Calculated properties

1. Ni2AlTe (nickel aluminum telluride) (P4/nmm, #129): r²SCAN+rVV10 formation energy -0.39 eV/atom
2. Hg2GaSCl2 (C2/m, #12): HSEsol (remark: without LO-TO splitting) highest zone-center phonon frequency 385 cm-1
3. SmNiZn2 (Cmcm): r2SCAN bulk modulus 89 GPa
4. Pd-Al compound PdAl4 (Ccce, #68): r²SCAN, for the best-conducting or the mean polarisation energy of the lowest plasmon for the best-conducting or the mean polarisation 15.03 eV
5. Ni3PdSi4 (nickel palladium silicide) (Pm, #6): r2SCAN calculated band gap 0.00 eV
6. SiSe2 (I-42d, #122): r2SCAN shear modulus 17 GPa, Young's modulus 42 GPa
7. LiGe3N4 (Pbca, #61): HSE06 calculated band gap 4.00 eV
8. ScBeSi (scandium beryllium silicide) (P63/mmc, #194), (10-13) slab: r²SCAN+rVV10 work function 3.97 eV
9. W3O6(BO3)2 (P-3, #147): r²SCAN, of the electrons alone, at long wavelengths refractive index 2.219, birefringence 0.515
10. ordered Mg0.8Cd0.2S (P3m1, #156): r²SCAN, Reuss's bound at 300 K Reuss bulk modulus at 300 K by r2SCAN 58.2 GPa
11. Zr2Se3 (zirconium selenide) (R-3, #148): linear response in r²SCAN electron-phonon coupling λ in r2SCAN 0.53
12. Ba2HfTiO6 (barium hafnium titanium oxide) (P4/mmm, #123), gap: G0W0: G0W0@r²SCAN calculated least direct gap by G0W0, before the exciton 3.81 eV